Within BEEF-vdW, Ni2BaGe2 (Fmmm, orthorhombic) is found to have an average volume per atom of 21 Å³/atom.
Within GGA-PBEsol, Al3In4P4Sb3 (R3m, rhombohedral) (remark: without LO-TO splitting) is found to have a highest Γ-point phonon frequency of 427 cm^-1.